formula	space group	observed	theory	formation enthalpy [eV atom⁻¹]
delta-AlHO2	Pmn2_1, No. 31	Al2O3(H2O) (boehmite, Cmcm): formation enthalpy -1975.4 kJ/mol (298 K)	r²SCAN	-2.48